Computed values

According to G0W0@ωB97X-D3(BJ)//ωB97X-D3(BJ), gaseous GeH2(iPr) (name: dihydrido(isopropyl)germanium) (remark: not checked against measurements) has a binding energy of occupied level 7 (counted from the highest, with levels of like energy grouped) of 13.9 eV, a binding energy of occupied level 8 (counted from the highest, with levels of like energy grouped) of 14.4 eV, a binding energy of occupied level 9 (counted from the highest, with levels of like energy grouped) of 14.9 eV, a binding energy of occupied level 10 (counted from the highest, with levels of like energy grouped) of 15.7 eV, a binding energy of occupied level 11 (counted from the highest, with levels of like energy grouped) of 16.9 eV and a binding energy of occupied level 12 (counted from the highest, with levels of like energy grouped) of 17.5 eV. According to r2SCAN-D4//ωB97X-D3(BJ), the gas-phase abstraction Ti(CH3CH(CH3)O)4 + OH → Ti(CH3CH(CH2)O)(CH3CH(CH3)O)3 + H2O (remark: the same calculation in ωB97M-V missed its lab check on activation energies) has an activation enthalpy at 298 K (from separated reactants, doublet path) of -49.1 kJ/mol. According to r2SCAN+rVV10, a single Pt adatom at a B step (with a triangular microfacet) of Al(111) (remark: this method missed its lab check on metal adatoms; the adatom is metastable, as it's lower once it enters or rearranges the surface) has an adsorption energy at the step's foot, from the free atom (negative if bound) of -7.593 eV. According to LC-ωPBE-D3(BJ)/SMD//B3LYP-D4 with no outer waters, the complexation reaction [Hf(C6H4O2)(OH)2(H2O)2] + C6H6O2 ⇌ [Hf(C6H4O2)2(H2O)3] + H2O in aqueous medium (ligand, in any protonation state: catecholate) (remark: not checked against measurements, and ωB97M-V/SMD's mean absolute error on binding constants is 9.3 log units) has a log10 of the equilibrium constant at 25 °C of 2.1. At the r2SCAN meta-GGA level, O diffusion along the Σ13 (510)[001] STGB in bcc W (remark: this method missed its lab check) shows a segregation energy from its most stable site in bulk W (negative if bound) of -3.44 eV. According to r2SCAN meta-GGA, an O atom (bonded to 2 Ga and 1 Zn; 2.71 Å from the defect) at interstitial H (charge +1; as a hydroxyl; nearest metals Ga at 2.3 Å, Zn at 2.4 Å, Zn at 2.5 Å, Ga at 2.7 Å and Ga at 2.8 Å) in amorphous Ga-Zn mixed oxide with a molar Ga-to-Zn ratio of 1:1 (remark: not checked against measurements; a learned potential made the glass; without the cell's charged background, about 0.2 eV higher per unit of positive charge; with the core hole its sign may differ) has an initial-state O 1s binding-energy shift (relative to its element's mean in the defect-free film) of 0.02 eV and an initial-state O 1s binding-energy shift (relative to the same atom without the defect) of 0.26 eV. According to RPBE//rev-vdW-DF2, cyclo[CH(SiCl)CHCHCHCH] adsorbed on Si/Ti-terminated Ti5Si3(0001) (remark: the same calculation in rev-vdW-DF2 missed its lab check; the program warned about an electronic state; some starts fell apart, so it may be short-lived) has a formation energy (against HCl(g), SiH4(g), CH4(g) and H2(g)) of 5.45 eV. According to ωB97M-V//ωB97X-D3(BJ), gaseous MoCl5(hmds) (name: (bis(trimethylsilyl)amido)pentachloromolybdenum) has a Cl 3p share of the orbital emptied by vertical ionization of 99 % and a root-mean-square radius of the orbital emptied by vertical ionization of 2.3 Å. At the optB88-vdW//rev-vdW-DF2 level, the reaction Ir(CH2CCH2)* → Ir* + CH2CCH2* on Si-terminated IrSi(011) (axes b < a < c) precovered with 16.5 Si per nm² (1.57 nm² cell) (remark: the same calculation in rev-vdW-DF2 missed its lab check on clean surfaces' barriers; the surface itself rearranges; the barrier may be too low, as DFT didn't follow the whole path) shows an activation barrier from the adsorbed reactant of 0.87 eV, a reverse activation barrier from the separately adsorbed products of 2.58 eV and an energy of the transition state less that on the clean surface, both relative to the gas of -1.36 eV. According to HSE06 (partly with r2SCAN force constants) + T-matrix, As at the O position (AsO) in MgO (charge state +1, 2 unpaired electrons) (remark: not checked against measurements; the defect's scattering is probably a little low; a charged defect's resonance can depend on the cell's size; leaves out scattering by the defect's spin or reorientation) has a lowest resonant phonon-scattering frequency (sharp or broad, from the scattering phase shifts) of 3.7 THz. At the LAK on r2SCAN geometries level, an H atom (of a hydroxyl; nearest O at 0.981 and 1.82 Å; its O has Ga at 1.83 Å (which has 4 O), Zn at 1.92 Å (4 O)) at interstitial H (charge +1; as a hydroxyl; nearest metals Ga at 2.4 Å, Zn at 2.6 Å, Ga at 2.7 Å, Ga at 2.9 Å and Zn at 3.0 Å) in amorphous In-Ga-Zn oxide (In:Ga:Zn = 1:3:2) (remark: such values missed their lab check, which had only other elements; a learned potential made the glass) shows a quadrupole coupling C_Q of ²H of 0.240 MHz and a field-gradient asymmetry η of 0.09. According to HSE06 on r2SCAN+rVV10 geometries, the 8-formula-unit BaTiO3 perovskite supercell with 4 Y substituted for Ba and 4 Al for Ti (one special quasirandom structure, stress-free, space group P1) (remark: not checked against measurements) has a computed band gap of 4.02 eV.